Compound, System, Theory, Remark, Result
bilayer of GaSe-type Ga2SSe (Se-Ga-Ga-S from the bottom) on PtSe2 in AbC CaaC stacking, "sites labeled bottom to top, uppercase for anions and lowercase for cations, strained to the same lattice parameter", rev-vdW-DF2, not checked against measurements; sensitive to the choice of valence shells, energy relative to AbC AbbA stacking 75.04 meV per unit cell; interlayer spacing d (between the facing atomic planes) 3.774 angstrom
clean rutile TiO2(110) surface, "etch step SF6(g) → F (on 1 Ti) + SF5 (on 1 O) (SF6 breaking its S-F bond), 1.15 nm² supercell", RPBE//r²SCAN+rVV10, not checked against measurements; its electronic state is in doubt; sensitive to the slab's thickness; the saddle may be that of another motion, "activation energy from the adsorbed state 1.20 eV; transition state energy with respect to the separated reactants 1.55 eV; activation barrier in the reverse direction 1.99 eV; effective activation energy Ea,eff (largest uphill climb from any state to a later one) 1.55 eV"
amorphous indium-gallium oxide (1:5 In:Ga), "In atom (bonded to 6 O; 3.34 Å from the defect) at interstitial H (charge -1; as H on metal; nearest metals Ga at 1.6 Å, In at 2.0 Å, In at 3.3 Å, Ga at 3.4 Å and Ga at 3.5 Å)", DFT-r2SCAN, "such values missed their lab check, which had only other elements; a learned potential made the glass; usually not the lowest form at this charge", nuclear quadrupole interaction constant C_Q(¹¹⁵In) -138 MHz; quadrupolar asymmetry parameter ηQ 0.50
clean RuAl(110) surface after uptake of 12.0 Cl atoms/nm², "removal of one surface atom as Ru(g), 1.00 nm² supercell", r²SCAN+rVV10, "not checked against measurements; a rebuilt layer, which a real surface needn't reach; an upper bound; r2SCAN+rVV10's magnetism here may be an artefact", "energy required for removal at the least strongly held site found, any ligands being taken from the surface 8.11 eV"
amorphous oxide with a metal composition of In:Ga:Zn = 2:1:3, "O atom (neighbours Zn at 1.94 Å (which has 4 O), Zn at 1.97 Å (4 O), In at 2.08 Å (5 O), Zn at 2.47 Å (5 O); 3.86 Å from the defect) at an O vacancy (charge +2; the missing O was bonded to 1 In and 3 Zn; nearest metals Zn at 1.9 Å, Zn at 2.1 Å, In at 2.5 Å, Zn at 2.6 Å and Zn at 3.1 Å), spectral broadening 1 eV, measured ZnO peak used as the energy calibration standard", r²SCAN with a full core hole, such values missed their lab check; a learned potential made the glass, "O K-edge absorption onset at a cross section of 0.25 Mb 531.28 eV; centre of gravity of the oxygen K-edge X-ray absorption spectrum over 528–548 eV 538.23 eV; E_peak (O K-edge XAS, peak 1 of 3) 533.9 eV; O K-edge NEXAFS peak energy (2nd peak out of 3) 536.7 eV; energy position of peak 3 of 3 in the O K-edge absorption spectrum 539.4 eV"
"initially bare α-Al2O3(0001), after replacing 2.9 O per nm² by 2 Cl each", "removal of one surface atom as AlCl3(g), 1.37 nm² cell", rev-vdW-DF2//r²SCAN+rVV10, "not checked against measurements; a rebuilt layer, which a real surface needn't reach; an upper bound", "energy required for removal at the least strongly held site found, any ligands being taken from the surface 5.22 eV"
non-crystalline In2O3, "O atom (bonded to 4 In; 3.71 Å from the defect) at an O vacancy (charge +2; the missing O was bonded to 3 In; nearest metals In at 2.1 Å, In at 2.2 Å, In at 2.5 Å, In at 3.4 Å and In at 3.8 Å)", LAK on r²SCAN geometries, such values missed their lab check; a learned potential made the glass, NQCC C_Q for ¹⁷O 1.45 MHz
Mo(N(CH3)2)4* → Mo(CH3NCH2)(N(CH3)2)3* + H* on Al-precovered Mo(321) (5.4 Al/nm²), supercell area of 1.67 nm², RPBE//rev-vdW-DF2, the clean surface was searched harder than the layer, "change in apparent activation energy relative to the clean surface, both measured from the gas phase 1.01 eV"